Crystal; System; Method; Remark; Thermodynamically stable charge state for all Fermi levels in the ZnO gap [e]
interstitial H near the interface of amorphous Al2O3 on ZnO(11-20); 2.3 Å into ZnO from interface 1, charge +1 configuration bonded to 1 O, charge -1 configuration bonded to 2 Zn; HISS; "one site in one model; shallow levels aren't counted"; 1